[TASK] SnTiO3 in P21/m (remark: doubtful): CBM effective mass = 2.72 mₑ
[HSE06] cubic Cd4 Mo1 in Im-3m, no. 229: stiffness matrix element C44 = 33.69 GPa, maximum spin magnetic moment on a single atom = 3.096 μB, Poisson's ratio ν_H in the Hill approximation = 0.296, polycrystalline longitudinal elastic wave velocity v_l = 3.241 km/s, transverse sound velocity v_t of the polycrystalline aggregate = 1.745 km/s, Debye temperature derived from elastic moduli = 189.8 K